Calculated properties

Mg2CuIn8 in P4/mmm by r²SCAN → crystal density 6.65 g/cm3, energy relative to competing phases 44 meV/atom, cohesion energy 2.45 eV atom⁻¹, electronic DOS g(E_F) 0.39 per eV per atom